Formula & Space group & Case & Theory & Remark & Substitutional energy [eV] \\
\hline
alpha-vanadium pentoxide & Pmmn & substitutional hydrogen on the oxygen site (1-fold site), sublattice concentration 1/20 & HSE & doubtful: it includes the strain energy of another functional's geometry & 3.35 \\
Zr5Sn3 & P63/mcm & Al substituting for Sn, 1 in 12 & PET-MAD-S 1.6 (machine-learned potential) & - & 0.55 \\
SnZn$_5$Y$_6$ & C2/m & substitutional nickel on the zinc site (site 2 of 3), sublattice concentration 1/10 & optB86b-vdW & doubtful: it includes the strain energy of another functional's geometry & 0.08 \\
kurgantaite (CaSrH$_2$B$_5$O$_{10}$Cl) & - & substitutional silicon on the boron site (site 5 of 5), sublattice concentration 1/10 & r²SCAN+D4 & doubtful: it includes the strain energy of another functional's geometry & 2.85 \\
Pd$_5$Ba & P6/mmm & substitutional cadmium on the palladium site (6-fold site), sublattice concentration 1/30 & r²SCAN & doubtful & -0.75 \\
LiHg2AlSe4 & I-4 & Ag substituting for Hg (site 1 of 2), 1 in 10 & WC & doubtful: it includes the strain energy of another functional's geometry & 1.30 \\
As2Se3 & C2/m & Na substituting for As (6-fold site), 1 in 12 & r²SCAN+rVV10 & - & -0.65 \\
SiO$_2$ (silica) & P6$_3$22 & substitutional copper on the silicon site, sublattice concentration 1/12 & GGA-PBEsol & - & 10.58 \\